First-principles data

When the (201) surface of Th4Si3S [Cmmm] is calculated with RPBE (remark: on (201), N next to Th, H to Si and Th), the dissociative adsorption barrier of gas-phase NH3 (RPBE) is 0.18 eV, the RPBE energy barrier for NH3 dissociation from the molecularly adsorbed state is 0.91 eV, the E_TS for NH3 dissociation in RPBE is 0.184 eV and the E_ads(dissociated NH3, adjacent fragments, RPBE) is -0.57 eV.